Calculated properties

rev-vdW-DF2//r2SCAN+rVV10 gives the etch reaction HfF4(s) + 3 CH4(g) → HfF(CH3)3(g) + 3 HF(g) of bulk crystalline HfF$_4$ (C2/c) (remark: only r2SCAN+rVV10 has a lab check's verdict) a ΔE$_{overall}$ per atom removed of 9.03 eV.
ωB97M-V//r2SCAN+rVV10 gives the reaction Al* + 3 F* + 3 HCOOH(g) → Al vacancy + Al(HCOO)3(g) + 3 HF(g) at a top Al atom (originally bonded to 5 F) on amorphous AlF3 (1.39 nm² cell) (remark: r2SCAN+rVV10 missed its lab check on which materials etch; one site of one small amorphous model) a ΔE$_{overall}$ per atom removed of 4.01 eV.
ωB97M-V//r2SCAN+rVV10 predicts that the reaction Al* + 3 F* + 2 HI(g) → Al vacancy + AlFI2(g) + 2 HF(g) at a top Al atom (originally bonded to 2 O and 2 F) on non-crystalline Al$_2$O$_3$ with 7.2 F atoms per square nanometre (simulation cell with a 1.11 nm² cross-section parallel to the surface) (remark: r2SCAN+rVV10 missed its lab check on which materials etch; one patch of a glass that a learned potential made; the surface is metastable, as it has a lower form) has a ΔE$_{overall}$ per atom removed of 3.81 eV.
RPBE//r2SCAN+rVV10 gives the reaction Hf* + 4 Cl* + Hdmae(g) → Hf vacancy + HfCl3(dmae)(g) + HCl(g) (dmae = 2-dimethylaminoethoxide) at a top Hf atom (originally bonded to 4 O and 3 Cl) on chlorinated m-HfO$_2$($\bar{1}$11) with 9.2 Cl/nm² (simulation cell with a 1.31 nm² cross-section parallel to the surface) (remark: r2SCAN+rVV10 missed its lab check on which materials etch; includes the strain of a crowded layer; may include a rearrangement of the surface) a ΔE$_{overall}$ per atom removed of -2.47 eV.
ωB97M-V//r2SCAN+rVV10 predicts that the etch reaction HfF4(s) + iPrOH(g) → HfF3(OiPr)(g) + HF(g) of bulk HfF4 (C2/c) (remark: only r2SCAN+rVV10 has a lab check's verdict) has a ΔE$_{overall}$ per atom removed of 3.08 eV.
RPBE//r2SCAN+rVV10 predicts that the reaction La* + 3 F* + HCOOH(g) → La vacancy + LaF2(HCOO)(g) + HF(g) at a top La atom (originally bonded to 9 F) on LaF$_3$ (0001) (simulation cell with a 1.33 nm² cross-section parallel to the surface) (remark: r2SCAN+rVV10 missed its lab check on which materials etch) has a ΔE$_{overall}$ per atom removed of 3.02 eV.
RPBE//r2SCAN+rVV10 predicts that the reaction Ga* + 3 F* + Hhfac(g) → Ga vacancy + GaF2(hfac)(g) + HF(g) at a top Ga atom (originally bonded to 3 F and 2 O) on F-terminated β-Ga$_2$O$_3$(010) (11.6 F/nm²) (simulation cell with a 1.37 nm² cross-section parallel to the surface) (remark: r2SCAN+rVV10 missed its lab check on which materials etch; the surface is metastable, as it has a lower form) has a ΔE$_{overall}$ per atom removed of 1.71 eV.
RPBE//r2SCAN+rVV10 predicts that the reaction Ga* + 3 F* + 2 pyridine(g) → Ga vacancy + GaF3(py)2(g) (py = pyridine) at a top Ga atom (originally bonded to 5 F) on GaF$_3$(01$\bar{1}$2), fivefold site (simulation cell with a 2.01 nm² cross-section parallel to the surface) (remark: not checked against measurements) has a ΔE$_{overall}$ per atom removed of 0.55 eV.